Calculated properties

According to r2SCAN+rVV10, GeTaF₇ (space group P2₁) has an electrons per atom (filled shells, F 2p) of 5.5 and a band centre from the valence band top (filled shells, F 2p) of -3.50 eV.

According to r2SCAN, K₃Er₂TmO₆ (space group C2/m) has an electrons per atom (filled shells, O 2p) of 5.0 and a band centre from the valence band top (filled shells, O 2p) of -1.14 eV.

At the r2SCAN level, Ni₂IrSb (space group P4/mmm) shows an electrons per atom (filled shells, Ni 3d) of 8.9, a band centre from the Fermi level (filled shells, Ni 3d) of -1.88 eV, an electrons per atom (filled shells, Ir 5d) of 8.2, a band centre from the Fermi level (filled shells, Ir 5d) of -3.21 eV, an electrons per atom (filled shells, Sb 5s) of 1.6 and a band centre from the Fermi level (filled shells, Sb 5s) of -11.09 eV.

At the r2SCAN level, Y₂Cu₂Sn (space group Cmmm) shows an electrons per atom (filled shells, Sn 5p) of 3.2 and a band centre from the Fermi level (filled shells, Sn 5p) of -2.44 eV.

At the r2SCAN level, NaEuAs₂O₇ (space group C2) shows an electrons per atom (filled shells, Eu 5d) of 1.1, a band centre from the valence band top (filled shells, Eu 5d) of -3.14 eV, an electrons per atom (filled shells, Eu 4f) of 6.2, a band centre from the valence band top (filled shells, Eu 4f) of -0.84 eV, an electrons per atom (filled shells, As 4s) of 0.5 and a band centre from the valence band top (filled shells, As 4s) of -8.65 eV.

According to r2SCAN+rVV10, C₁₆H₁₅NO₄ (space group P1̄) has an electrons per atom (filled shells, C 2p) of 2.7, a band centre from the valence band top (filled shells, C 2p) of -5.31 eV, an electrons per atom (filled shells, H 1s) of 0.7, a band centre from the valence band top (filled shells, H 1s) of -6.09 eV, an electrons per atom (filled shells, O 2p) of 4.5 and a band centre from the valence band top (filled shells, O 2p) of -4.94 eV.

At the r2SCAN level, ordered Ba₁.₅Sr₁.₅Pd₂ (space group Amm2) shows an electrons per atom (filled shells, Ba 5p) of 6.0, a band centre from the Fermi level (filled shells, Ba 5p) of -13.92 eV, an electrons per atom (filled shells, Pd 4d) of 9.7 and a band centre from the Fermi level (filled shells, Pd 4d) of -2.47 eV.

At the r2SCAN level, RhAg₂Zn₅ (space group I4/mmm) shows an electrons per atom (filled shells, Rh 4d) of 8.9, a band centre from the Fermi level (filled shells, Rh 4d) of -2.55 eV, an electrons per atom (filled shells, Ag 4d) of 9.9, a band centre from the Fermi level (filled shells, Ag 4d) of -5.45 eV, an electrons per atom (filled shells, Zn 3d) of 10 and a band centre from the Fermi level (filled shells, Zn 3d) of -7.79 eV.

According to r2SCAN+rVV10, K₂PtI₂Br₄ (space group I4/mmm) has an electrons per atom (filled shells, Br 4p) of 5.4 and a band centre from the valence band top (filled shells, Br 4p) of -2.03 eV.

According to r2SCAN+rVV10, In₄Br₃F (space group Pmn2₁) has an electrons per atom (filled shells, In 5s) of 1.7, a band centre from the valence band top (filled shells, In 5s) of -3.39 eV, an electrons per atom (filled shells, In 5p) of 0.9, a band centre from the valence band top (filled shells, In 5p) of -3.72 eV, an electrons per atom (filled shells, Br 4p) of 5.3 and a band centre from the valence band top (filled shells, Br 4p) of -3.31 eV.

At the r2SCAN level, NaLaGa₄ (space group P6̄m2) shows an electrons per atom (filled shells, La 5d) of 2.3, a band centre from the Fermi level (filled shells, La 5d) of -2.75 eV, an electrons per atom (filled shells, La 4f) of 0.2, a band centre from the Fermi level (filled shells, La 4f) of -1.88 eV, an electrons per atom (filled shells, Ga 4s) of 1.1 and a band centre from the Fermi level (filled shells, Ga 4s) of -6.78 eV.

According to r2SCAN+rVV10, AuSbTe (space group P3m1) has an electrons per atom (filled shells, Te 5s) of 1.9, a band centre from the Fermi level (filled shells, Te 5s) of -11.74 eV, an electrons per atom (filled shells, Te 5p) of 4.3 and a band centre from the Fermi level (filled shells, Te 5p) of -3.48 eV.

At the r2SCAN+U+rVV10 level, TlFeBr₄ (space group Pnna) shows an electrons per atom (filled shells, Tl 6s) of 2.0, a band centre from the valence band top (filled shells, Tl 6s) of -3.05 eV, an electrons per atom (filled shells, Tl 6p) of 0.8, an electrons per atom (filled shells, Fe 3d) of 5.9, a band centre from the valence band top (filled shells, Fe 3d) of -5.53 eV and an electrons per atom (filled shells, Br 4p) of 5.4.

According to r2SCAN, HfVAl (space group Imma) has an electrons per atom (filled shells, Hf 5d) of 3.0, a band centre from the Fermi level (filled shells, Hf 5d) of -1.73 eV, an electrons per atom (filled shells, V 3d) of 3.9, a band centre from the Fermi level (filled shells, V 3d) of -1.39 eV, an electrons per atom (filled shells, Al 3p) of 2.5 and a band centre from the Fermi level (filled shells, Al 3p) of -2.84 eV.

According to r2SCAN, GaN (space group P42/mnm) has an electrons per atom (filled shells, Ga 4s) of 0.7, a band centre from the valence band top (filled shells, Ga 4s) of -7.22 eV, an electrons per atom (filled shells, Ga 4p) of 1.0, a band centre from the valence band top (filled shells, Ga 4p) of -3.38 eV, an electrons per atom (filled shells, N 2p) of 4.3 and a band centre from the valence band top (filled shells, N 2p) of -2.74 eV.

According to r2SCAN, Mg₂Pd₅SnSi₂ (space group P4/mbm) has an electrons per atom (filled shells, Pd 4d) of 9.4, a band centre from the Fermi level (filled shells, Pd 4d) of -3.85 eV, an electrons per atom (filled shells, Sn 5s) of 1.4, a band centre from the Fermi level (filled shells, Sn 5s) of -8.19 eV, an electrons per atom (filled shells, Sn 5p) of 2.9 and a band centre from the Fermi level (filled shells, Sn 5p) of -3.59 eV.

At the r2SCAN level, Ba₂Pd₆SnSb (space group C2/m) shows an electrons per atom (filled shells, Sn 5p) of 2.9, a band centre from the Fermi level (filled shells, Sn 5p) of -2.86 eV, an electrons per atom (filled shells, Sb 5s) of 1.6, a band centre from the Fermi level (filled shells, Sb 5s) of -10.10 eV, an electrons per atom (filled shells, Sb 5p) of 3.8 and a band centre from the Fermi level (filled shells, Sb 5p) of -3.29 eV.

At the r2SCAN level, Ac₂N₂Se (space group C2/c) shows an electrons per atom (filled shells, Ac 6d) of 1.5, a band centre from the valence band top (filled shells, Ac 6d) of -3.34 eV, an electrons per atom (filled shells, Ac 5f) of 0.4, a band centre from the valence band top (filled shells, Ac 5f) of -2.85 eV, an electrons per atom (filled shells, N 2p) of 3.5 and a band centre from the valence band top (filled shells, N 2p) of -4.13 eV.

According to r2SCAN, Ca₂Pd₄GeP₃ (space group P4̄m2) has an electrons per atom (filled shells, P 3p) of 3.9 and a band centre from the Fermi level (filled shells, P 3p) of -3.93 eV.

According to r2SCAN+rVV10, NaSrAs (space group P6̄2m) has an electrons per atom (filled shells, As 4s) of 1.8, a band centre from the valence band top (filled shells, As 4s) of -9.20 eV, an electrons per atom (filled shells, As 4p) of 4.9 and a band centre from the valence band top (filled shells, As 4p) of -1.11 eV.

At the r2SCAN level, Hf5Ru4Pd (space group P4/mmm) shows an electrons per atom (filled shells, Hf 5d) of 2.8, a band centre from the Fermi level (filled shells, Hf 5d) of -3.02 eV, an electrons per atom (filled shells, Ru 4d) of 7.4, a band centre from the Fermi level (filled shells, Ru 4d) of -2.88 eV, an electrons per atom (filled shells, Pd 4d) of 9.2 and a band centre from the Fermi level (filled shells, Pd 4d) of -3.85 eV.

According to r2SCAN+U, Mg₂FeSbO₆ (space group P2₁/m) has an electrons per atom (filled shells, O 2p) of 5.2 and a band centre from the valence band top (filled shells, O 2p) of -2.73 eV.

At the r2SCAN level, beta-bismuth fluoride shows an electrons per atom (filled shells, Bi 6s) of 1.9, a band centre from the valence band top (filled shells, Bi 6s) of -6.97 eV, an electrons per atom (filled shells, Bi 6p) of 0.9, a band centre from the valence band top (filled shells, Bi 6p) of -3.96 eV, an electrons per atom (filled shells, F 2p) of 5.6 and a band centre from the valence band top (filled shells, F 2p) of -2.57 eV.

According to r2SCAN, Y3CSb (space group Cmmm) has an electrons per atom (filled shells, Y 4d) of 2.0, an electrons per atom (filled shells, C 2p) of 3.3, a band centre from the Fermi level (filled shells, C 2p) of -2.51 eV, an electrons per atom (filled shells, Sb 5s) of 1.5, a band centre from the Fermi level (filled shells, Sb 5s) of -9.98 eV and an electrons per atom (filled shells, Sb 5p) of 3.8.

At the r2SCAN level, MnNiZn₂ (space group I4/mmm) shows an electrons per atom (filled shells, Mn 3d) of 5.8, a band centre from the Fermi level (filled shells, Mn 3d) of -3.19 eV, an electrons per atom (filled shells, Ni 3d) of 9.0, a band centre from the Fermi level (filled shells, Ni 3d) of -2.06 eV, an electrons per atom (filled shells, Zn 3d) of 10 and a band centre from the Fermi level (filled shells, Zn 3d) of -7.73 eV.

At the r2SCAN level, Ti₂Pt₈Si (space group Immm) shows an electrons per atom (filled shells, Ti 3d) of 2.8, a band centre from the Fermi level (filled shells, Ti 3d) of -2.85 eV, an electrons per atom (filled shells, Pt 5d) of 9.0, a band centre from the Fermi level (filled shells, Pt 5d) of -3.74 eV, an electrons per atom (filled shells, Si 3p) of 2.9 and a band centre from the Fermi level (filled shells, Si 3p) of -5.31 eV.

At the r2SCAN level, WMo (space group P-1) shows an electrons per atom (filled shells, W 5d) of 4.9, a band centre from the Fermi level (filled shells, W 5d) of -3.15 eV, an electrons per atom (filled shells, Mo 4d) of 5.2 and a band centre from the Fermi level (filled shells, Mo 4d) of -3.05 eV.

At the r2SCAN+rVV10 level, Rb₂SmYSe₄ (space group P2/m) shows an electrons per atom (filled shells, Rb 4p) of 6.0, a band centre from the valence band top (filled shells, Rb 4p) of -10.44 eV, an electrons per atom (filled shells, Sm 5d) of 1.8, an electrons per atom (filled shells, Y 4d) of 1.7, an electrons per atom (filled shells, Se 4p) of 4.9 and a band centre from the valence band top (filled shells, Se 4p) of -1.47 eV.

At the r2SCAN level, Sc3ZnO (space group Cmcm) shows an electrons per atom (filled shells, Sc 3d) of 1.9, a band centre from the Fermi level (filled shells, Sc 3d) of -1.60 eV, an electrons per atom (filled shells, Zn 3d) of 9.9, a band centre from the Fermi level (filled shells, Zn 3d) of -7.17 eV, an electrons per atom (filled shells, O 2p) of 5.0 and a band centre from the Fermi level (filled shells, O 2p) of -6.37 eV.

At the r2SCAN+U level, LaNiO₃ (space group I4/mcm) shows an electrons per atom (filled shells, O 2p) of 4.9 and a band centre from the Fermi level (filled shells, O 2p) of -2.91 eV.

At the r2SCAN level, LaScPt2Zn2 (space group P-3m1) shows an electrons per atom (filled shells, Pt 5d) of 9.2, a band centre from the Fermi level (filled shells, Pt 5d) of -3.36 eV, an electrons per atom (filled shells, Zn 3d) of 9.9 and a band centre from the Fermi level (filled shells, Zn 3d) of -7.37 eV.

According to r2SCAN, HfTi₂Ni₄Sb₄ (space group I4̄2m) has an electrons per atom (filled shells, Sb 5s) of 1.6, a band centre from the valence band top (filled shells, Sb 5s) of -9.75 eV, an electrons per atom (filled shells, Sb 5p) of 3.8 and a band centre from the valence band top (filled shells, Sb 5p) of -3.14 eV.